Calculated properties

[one-shot HSE06 on r²SCAN+rVV10 orbitals and geometries] freestanding (101)-oriented tetragonal ZrO2 (P42/nmc) thin film with a thickness of 6 cation layers, hkl for a 3.6 × 3.6 × 5.2 Å cell, adsorbate-free, 1 Zr → Ba substitution + 1 O vacancy per 45 Å² cell, Ba in cation layer 2 (surface = 1) (remark: not checked against measurements; the k-mesh can miss a band edge): ionisation energy (face near the dopants) = 7.34 eV, ionisation energy (far face) = 7.90 eV, electron affinity (face near the dopants) = 2.06 eV, electron affinity (far face) = 2.62 eV, theoretical band gap (counting any surface states) = 5.3 eV
[HSE06 on r²SCAN geometries] cubic In2O3 (space group Ia-3) in which Sb replaces 3.12% of the In atoms (9.5×10²⁰ cm⁻³), periodic neutral impurity centers of point group -3, first coordination shell of 6 O, pristine r2SCAN lattice vectors, non-SOC calculation (remark: this method missed its lab check; another form is close in energy, and other methods may prefer it; the Fermi level is uncertain): Fermi level above the valence band edge = 4.018 eV, rise of the absorption edge = 1.458 eV
[ωB97M-V//ωB97X-D3(BJ)] gas-phase dissociative electron attachment e⁻ + Hf(NMe2)3(SMe) → Hf(NMe2)2(SMe)⁻ + NMe2 (remark: not checked against measurements): thermochemical threshold energy at 0 K = 3.93 eV
[HSE06 on r²SCAN geometries] AlP (space group F-43m) doped with Cd to 1.5×10²¹ cm⁻³ (6.25% substitution of Al), neutral dopants arranged periodically, fixed undoped r2SCAN cell, without spin-orbit interaction (remark: not checked against measurements): Fermi level below the valence band edge (undoped host with as many holes in rigid bands) = 0.216 eV, density of states at the Fermi level (undoped host with as many holes in rigid bands) = 1e+22 per eV per cm³
[one-shot HSE06 on r²SCAN+rVV10 orbitals and geometries] free-standing Hf0.5Zr0.5O2 slab (parent phase: polar orthorhombic Pca21, orientation: (010), cation layers: 6), alternating hafnium and zirconium planes, polar along c, oxygen atoms added in peroxide form, 2 for every 27 Å² of each face (remark: not checked against measurements; the k-mesh can miss a band edge): electron affinity (from the bulk band edge, face with the higher vacuum level) = 4.32 eV, electron affinity (from the bulk band edge, face with the lower vacuum level) = 3.15 eV
[r²SCAN on HSE06 geometries] zinc-blende GaAs (space group F-43m), S on As's site next to a vacancy of Ga, charge 0, spin 1, about Cs symmetry, nucleus: S with 3 Ga at 2.37 Å, part of the defect, 4.01 Å from the atom with the most spin (remark: the ground state is unsure): quadrupole coupling eQVzz/h of ³³S = 18.7 MHz, net spin on the atom (in its Voronoi cell) = 0.012 electrons
[RPBE//rev-vdW-DF2] decomposition of surface-bound SiH3N(CH3)2 to surface-bound SiH2N(CH3)2 and H on Si-terminated IrSi(011) (b < a < c) bearing an F precoverage of 5.1 per nm², surface cell area 1.57 nm² (remark: only an estimate, as no saddle converged; the clean surface's value is doubtful): energy of the transition state less that on the clean surface, both relative to the gas = 0.31 eV
[DD-PBE0 on HSE06 geometries] C-type yttrium(III) oxide, oxygen–yttrium divacancy, charge -2, spin 1/2, on the Y site with 6 O at a mean 2.28 Å, about C1 symmetry, nucleus: O with 4 Y at 2.25 to 2.35 Å, 2.35 Å from the atom with the most spin: isotropic ¹⁷O hyperfine coupling a = -11.6 MHz, axial ¹⁷O hyperfine coupling b (A∥ = a + 2b) = -2.62 MHz, quadrupole coupling eQVzz/h of ¹⁷O = 0.50 MHz, net spin on the atom (in its Voronoi cell) = 0.044 electrons
[r²SCAN+rVV10//rev-vdW-DF2] bond scission in RhH(PF3)4* to give RhH(PF3)3* and PF3* on Rh(111) with a pre-existing NH adlayer of density 5.7 nm⁻², surface cell area 1.57 nm² (remark: the same calculation in rev-vdW-DF2 missed its lab check on clean surfaces' barriers; the slab's lower magnetic state isn't used; it binds differently on the clean surface; the clean surface's value is doubtful): energy of the transition state less that on the clean surface, both relative to the gas = 0.34 eV
[RPBE//rev-vdW-DF2] reaction 5 Ni(dmap)2(g) + 13 Al(C2H5)3(g) → Ni5Al3(s) + 10 Al(C2H5)2(dmap)(g) + 19/2 C2H4(g) + 19/2 C2H6(g), dmap: 1-dimethylamino-2-propoxide (remark: this method missed its lab check, putting depositions too far uphill): electronic reaction energy = -23.10 eV, reaction free energy with each gas at 1 bar (200 °C) = -28.91 eV, reaction free energy with each gas at 1 bar (300 °C) = -30.07 eV, reaction free energy with each gas at 1 bar (400 °C) = -31.19 eV
[HSE06 hybrid DFT] polar orthorhombic (Pca21) ZrO2 with Al on 3.12% of the cation sites and Cl on 1.56% of the anion sites, stress-free, Zr31AlO63Cl SQS supercell, one configuration (remark: not checked against measurements): Hill bulk modulus = 188 GPa, Hill shear modulus = 99 GPa
[optB88-vdW//rev-vdW-DF2] TaCl5 adsorbed on Si-terminated TaSi2(10-12) precovered with 6.5 CH3 per nm², 1.53 nm² cell (remark: the same calculation in rev-vdW-DF2 missed its lab check on clean surfaces; the surface itself rearranges): adsorption energy (negative if bound) = -0.82 eV
[one-shot HSE06 on r²SCAN+rVV10 orbitals and geometries] freestanding anatase-phase (I41/amd) TiO2 nanosheet with (100) faces and 8 cation layers, 2×1 cell, 2 × (O → 2 Cl) on each face, 72 Å² cell (remark: not checked against measurements; one-shot gaps come out too wide in this compound; the k-mesh can miss a band edge): electron affinity (from the bulk band edge, mean of both faces) = 5.44 eV
[DFT (PBEsol)] Al-doped polar orthorhombic Hf0.5Zr0.5O2 (Pca2₁) with Al on 6.25% of cation sites and charge-compensating vacancies on 1.56% of O sites, coherent with the (001) plane of the polar phase at +1% biaxial strain, in its own most stable orientation, one SQS supercell (Hf15Zr15Al2O63) (remark: not checked against measurements): theoretical band gap (counting any defect levels) = 3.6 eV
[r²SCAN + harmonic transition-state theory] hexagonal Ta5N6 (space group P6_3/mcm), migration of the hydrogen interstitial, slowest diffusion direction, in the (001) plane, tunneling neglected (remark: not checked against measurements; the real crystal is probably full of vacancies, unlike this ideal one; most of the impurity would be trapped at vacancies, so a measured diffusivity would be lower): log10 of the diffusivity in m²/s (100 °C) = -43.7, log10 of the diffusivity in m²/s (400 °C) = -26.8, log10 of the diffusivity in m²/s (800 °C) = -18.9, activation energy of diffusion (Arrhenius slope at 400 °C) = 2.81 eV, log10 of the diffusion prefactor D0 in m²/s (400 °C) = -5.7
[LAK on r²SCAN geometries] a-InGaO (In:Ga = 2:1), O atom (bonded to 2 In and 1 Ga at 1.83 to 2.13 Å), defect-free, melt-quenched sample 6 (remark: such values missed their lab check; a learned potential made the glass): quadrupole coupling C_Q of ¹⁷O = 4.43 MHz